compound & theory & remark & result \\
\hline
tetragonal SnO (001)/orthorhombic Y$_{3}$TaO$_{7}$ (010) interface & r2SCAN+rVV10 with HSE06 band edges & - & VBO (SnO − Y$_{3}$TaO$_{7}$) 2.64 eV; CBO (SnO − Y$_{3}$TaO$_{7}$) -2.19 eV \\
tetragonal Sr$_{4}$As$_{2}$O (001)/cubic Si (100) interface & r2SCAN+rVV10 with HSE06 band edges & - & VBO (Sr$_{4}$As$_{2}$O − Si) -0.30 eV; CBO (Sr$_{4}$As$_{2}$O − Si) 0.33 eV \\
orthorhombic Ag$_{2}$GeO$_{3}$ (011)/cubic BN (110) interface & r2SCAN+rVV10 with HSE06 band edges & - & VBO (Ag$_{2}$GeO$_{3}$ − BN) 0.08 eV; CBO (Ag$_{2}$GeO$_{3}$ − BN) -4.47 eV \\
rhombohedral RbDyS$_{2}$ (10$\bar{1}$4)/SiO$_{2}$ (100) [I$\bar{4}$2d] interface & r2SCAN+rVV10 with HSE06 band edges & 4f levels left out & VBO (RbDyS$_{2}$ − SiO$_{2}$) 2.62 eV; CBO (RbDyS$_{2}$ − SiO$_{2}$) -2.07 eV \\
cuprite Cu$_{2}$O (111)/orthorhombic ScAlN$_{2}$ (100) [wurtzite (11-20)] interface & r2SCAN+rVV10 with HSE06 band edges & - & VBO (Cu$_{2}$O − ScAlN$_{2}$) 1.02 eV; CBO (Cu$_{2}$O − ScAlN$_{2}$) -1.24 eV \\
cubic CdSe (100)/tetragonal InGaSb$_{2}$ (001) [zincblende (100)] interface, fit 4 & r2SCAN+rVV10 & not checked against measurements & VBO (CdSe − InGaSb$_{2}$) -1.10 eV; CBO (CdSe − InGaSb$_{2}$) -0.04 eV \\
P21/c As2Se3(010) on Fm-3m Ar(110) & r2SCAN+rVV10 with HSE06 band edges & - & VBO (As$_{2}$Se$_{3}$ − Ar) 5.36 eV; CBO (As$_{2}$Se$_{3}$ − Ar) -3.08 eV \\
orthorhombic Na$_{2}$S$_{5}$ (110)/orthorhombic MgGeN$_{2}$ (010) interface & r2SCAN+rVV10 with HSE06 band edges & - & VBO (Na$_{2}$S$_{5}$ − MgGeN$_{2}$) 0.60 eV; CBO (Na$_{2}$S$_{5}$ − MgGeN$_{2}$) -0.79 eV \\